Calculated properties

HSE06 hybrid DFT run on tetragonal VZnGa2 intermetallic [#123] finished: elastic stiffness coefficient c13 = 59.04 GPa, elastic stiffness coefficient c33 = 192.1 GPa, elastic stiffness coefficient c44 = 57.58 GPa, largest on-site spin moment = 1.814 Bohr magnetons, VRH Poisson's ratio = 0.235, polycrystalline P-wave velocity = 4.988 km s⁻¹